First-principles data

Crystal & Symmetry & System & Theory & Remark & Result \\
\hline
Nb3B2 & P4/mbm & - & PET-OMAD-S (machine-learned potential) & - & formation energy -0.69 eV atom⁻¹ \\
LaTh3Zn2 & Fmm2 & - & r²SCAN & - & density of states within about 0.2 eV of the Fermi energy 1.076 states/eV per atom \\
NbW2MoSe8 & Pmm2 & neutral native Mo interstitial (Mo_i), supercell of 24 atoms & GGA-PBE & - & density of states within about 0.4 eV of the Fermi energy 0.251 states/eV per atom \\
ordered GeS0.5Se0.5 & - & neutral Se vacancy (V_Se) in a sheet, supercell of 32 atoms & r²SCAN & doubtful & conduction band minimum below the vacuum level 3.59 eV \\
GaAlPSb & P3m1 & (11-20) surface, 6.1 Å film & HSE06+D3(BJ) & - & ionization potential 5.45 eV \\
ZnS & Cm & - & GGA-PBE & - & a 6.664 Å; b-axis length 11.54 Å; c lattice constant 15.89 Å \\
A-La2O3 & - & neutral Cu at an interstitial site (Cu_i), supercell of 30 atoms & GGA-PBEsol & - & max. displacement of host atoms 0.188 Å \\
Si4Ge3Sn & P3m1 & neutral Si vacancy (next to 1 Ge and 3 Sn), 32-atom cell, from the pure elements & GGA-PBE & - & formation energy E_f 0.88 eV \\